DFT results

Task: estimate the r²SCAN result for KBF4 (I41/a, tetragonal).
Answer: enthalpy of formation -3.2 eV atom⁻¹
Measurements on KBF4 (Pnma) find a formation enthalpy of -1887 kJ/mol (single crystal, 298 K, reaction calorimetry).